Calculated properties

[r²SCAN] cubic Co5CuTe8 (space group F-43m): shear modulus = 36 GPa, Young's modulus = 92 GPa
[r2SCAN+U] Ba2CoSbO6 (space group C2/m): shear modulus = 52 GPa, Young's modulus = 137 GPa
[r2SCAN+rVV10] CuInSiS4 (space group Cmcm): shear modulus = 36 GPa, Young's modulus = 94 GPa
[r²SCAN] rhombohedral iron monoaluminide (space group R-3m): shear modulus = 67 GPa, Young's modulus = 173 GPa [experimental value: FeAl (ordered body centered cubic, Pm-3m): Young's modulus = 260.4 GPa]
[r2SCAN+rVV10] orthorhombic LiSbSeS (space group Pnma): shear modulus = 11 GPa, Young's modulus = 28 GPa
[GGA-PBEsol] monoclinic Ti12O23 (space group C2/m): shear modulus = 64 GPa, Young's modulus = 172 GPa
[r²SCAN] monoclinic AlBe2Gd3O8 (space group P21/c): shear modulus = 98 GPa, Young's modulus = 248 GPa
[r²SCAN] SrAl2Ge2 (space group P-3m1): shear modulus = 45 GPa, Young's modulus = 108 GPa